First-principles data

| compound | space group | case | functional | remark | work function [eV] | lab value |
|---|---|---|---|---|---|---|
| CoPt2 | Cmcm | (001) facet, slab thickness = 9.5 Å | DFT (PBEsol) | - | 5.4 | - |
| AgCu3 | P4/mmm | (110) surface, 7.6 Å film | BEEF-vdW | - | 4.6 | - |
| Ir2Co | C2/m | (100) surface, 4.7 Å film | PBEsol+SOC | - | 5.2 | - |
| Ti2ZrMoC4 | R3m | (11-20) surface, 6.2 Å film | DFT (PBEsol) | - | 3.6 | - |
| Ti2CSb | P6_3/mmc | (10-10) facet, slab thickness = 5.6 Å | r2SCAN+SOC | - | 3.2 | - |
| LaIrAs2 | - | (11-20)-oriented film, ca. 10 Å thick, in the ordered crystal's own setting | DFT (PBEsol) | - | 3.8 | - |
| Hf2N | Pnnm | (010) surface, 10.9 Å film | hybrid DFT (HSE06) | - | 3.6 | - |
| AlB2-type hafnium diboride | - | (11-20) facet, slab thickness = 6.3 Å | DFT (PBEsol) | - | 4.3 | HfB2 (P6/mmm): work function = 3.6 eV (298 K) |
| TaW6 | - | (10-10) film, about 10 Å thick ({541} on the underlying cubic axes), with Nb for the outermost W | EV93 | - | 3.7 | - |
| Ru2RhAl3 | P4/mmm | (110) facet, slab thickness = 6.3 Å | hybrid DFT (HSE06) | - | 4.8 | - |
| Mg3PdZn | C2/m | (001) facet, slab thickness = 11.3 Å | MS-B86bl | - | 3.6 | - |
| RuCoCu2Al5 | Imm2 | (010) facet, slab thickness = 6.2 Å | MS-PBEl | doubtful | 4.2 | - |